Computed values

hydrogen-passivated silicon (110) surface outside the reaction site, reaction SiH2Cl2(g) → SiHCl2* + H* (dissociative adsorption) at two bonded surface atoms (bare Si and bare Si), 1.25 nm² simulation cell; r2SCAN+rVV10; zero-point vibrational energy (ZPVE) correction to the barrier height, measured from the adsorbed state: 0.00 eV; ZPE correction to the apparent activation barrier, measured from the separated reactants: 0.00 eV; ΔZPE_ads before reaction: 0.00 eV; change in zero-point energy from the separated reactants to the product: 0.04 eV
perovskite SrTiO3 with 1 Mg for Ti and 1 O vacancy in 4 formula units, lowest arrangement found, stress-free, space group Pm, pseudocubic axes a ≤ b ≤ c; r2SCAN+rVV10 (remark: not checked against measurements; the cell is polar, so this may be a frozen ferroelectric's response; omits the quantum motion that keeps real SrTiO3 non-polar; includes local shifts around the defects); ionic dipole moment per unit volume from formal charges: 11.7 μC/cm2
CH₃CH₂CH₂CH(a) → CH₃CH₂CH₂C(a) + H(a) on NiAl(110)-Al/Ni; optB88-vdW//rev-vdW-DF2 (remark: not checked against measurements); ΔE_r (each adsorbed species calculated separately): -0.29 eV
gaseous CoBr3, name: cobalt tribromide; binary-encounter-Bethe (BEB) theory on Hartree-Fock orbitals with an ωB97M-V threshold (remark: not checked against measurements; Hartree-Fock's electronic state may differ from DFT's); total electron-impact ionization cross section Q_ion(12 eV): 0.173 Å²; total electron-impact ionization cross section Q_ion(15 eV): 2.23 Å²; total electron-impact ionization cross section Q_ion(20 eV): 5.85 Å²; total electron-impact ionization cross section Q_ion(30 eV): 10.1 Å²; total electron-impact ionization cross section Q_ion(50 eV): 13.2 Å²; total electron-impact ionization cross section Q_ion(70 eV): 13.6 Å²
RhO(CH2CHCH2) adsorbed on Rh(111); RPBE//rev-vdW-DF2 (remark: the same calculation in rev-vdW-DF2 missed its lab check); formation energy referenced to solid Rh and gas-phase CH₄, H₂O and H₂: 4.49 eV
V_O with added Cl near the a-SiO₂/a-InGaZnO₄ interface, 0.3 Å from interface 1 on the amorphous SiO₂ side; HSE (remark: one site in one model; not checked against measurements); energy required to remove the Cl atom to a free neutral atom at fixed defect charge +1: 3.44 eV
YPdZn (P-62m, no. 189), at the r2SCAN equilibrium geometry; r2SCAN + spin-orbit coupling; ballistic conductance per unit area across the (0001) plane: 0.650 ×10¹⁵ S/m²; ballistic conductance per unit area across the (10-10) plane: 0.393 ×10¹⁵ S/m²; ballistic conductance per unit area across the (11-20) plane: 0.387 ×10¹⁵ S/m²; ballistic conductance per unit area across the (10-11) plane: 0.629 ×10¹⁵ S/m²
gaseous CH2F, name: fluoromethyl radical; CCSD(T)//ωB97X-D3(BJ); adiabatic ionisation potential (AIP): 8.99 eV; EA_ad: 0.19 eV
elementary step BH₃* → BH₂* + H* on Cl-covered Ru(0001) with 5.9 preadsorbed Cl atoms per nm², periodic surface cell of 1.02 square nanometres; harmonic transition-state theory on rev-vdW-DF2 (remark: this method missed its lab check on clean surfaces' barriers; any barrier to entering the layer is left out); base-10 logarithm of the reaction probability per incident gas molecule at 300 °C, if not blocked by the layer: 0.0
MoOI₄(ads) → MoOI₃(ads) + I(ads) on Si-terminated Mo₃Si(110); harmonic transition-state theory on optB88-vdW//rev-vdW-DF2 (remark: the same calculation in rev-vdW-DF2 missed its lab check on barriers); decadic logarithm of the forward rate coefficient in s⁻¹ at 200 °C: 11.2; decadic logarithm of the forward rate coefficient in s⁻¹ at 300 °C: 11.4; decadic logarithm of the forward rate coefficient in s⁻¹ at 400 °C: 11.5; log10 of the reverse rate constant in s⁻¹ at 300 °C, per site at unit coverages: 1.6; log10 of the probability of reaction per surface impingement from the gas at 300 °C: 0.0
one Mg atom on defect-free freestanding single-layer 1T-PtSe₂; r2SCAN+rVV10 (remark: not checked against measurements; may not be converged; a trap on the path costs more to leave); energy barrier for passing through the monolayer from the landing site: 1.00 eV
aqueous speciation reaction [Hf(HPO₄)(OH)₂(H₂O)₃] + H₃PO₄ = [Hf(HPO₄)(H₂PO₄)(OH)(H₂O)₃] + H₂O, ligand, in any protonation state: phosphate; PBE0-D3(BJ)/SMD//B3LYP-D4 with 12 explicit outer waters (remark: not checked against measurements, and ωB97M-V/SMD's mean absolute error on binding constants is 1.8 log units); log10 equilibrium constant (25 °C): 4.5
amorphous In-Ga-Zn oxide (In:Ga:Zn = 3:2:1), O atom (bonded to 2 Ga and 2 Zn; 3.59 Å from the defect) at an O vacancy holding one H (charge -1; as H on metal; the missing O was bonded to 2 In and 2 Ga; nearest metals In at 2.0 Å, In at 2.3 Å, Ga at 2.3 Å, Ga at 2.3 Å and In at 2.9 Å); r²SCAN (remark: such values missed their lab check; a learned potential made the glass; it may ionize in a larger cell; metals trap two of the electrons, and in HSE06 such forms are almost never as stable as charge +1); oxygen-17 quadrupolar coupling C_Q: 2.28 MHz; EFG asymmetry parameter η: 0.31
clean GaN(10-10) surface, etch step CH2F2(g) → CH2F (on 1 N) + F (on 1 Ga) (CH2F2 breaking its C-F bond), lateral cell size: 0.99 nm²; HSE06-D3(BJ)//r2SCAN+rVV10 (remark: not checked against measurements); activation barrier relative to the adsorbed reactants: 1.58 eV; TS energy relative to isolated reactants: 1.00 eV; reverse barrier: 3.63 eV; overall forward barrier (maximum energy rise between any two states in reaction order): 1.58 eV
reaction Al(EtCp)Cl* → AlCl* + (EtCp)* on Al-terminated RuAl(100); rev-vdW-DF2 (remark: this method missed its lab check; no saddle, and the path may rise further); peak energy of the proposed reaction pathway with respect to the adsorbed reactant: 0.28 eV
substitutional defect S_Se in an unsupported 1T-PtSe₂ sheet one monolayer thick; rev-vdW-DF2 (remark: not checked against measurements); formation energy when neutral (from α-S and solid Se): -0.04 eV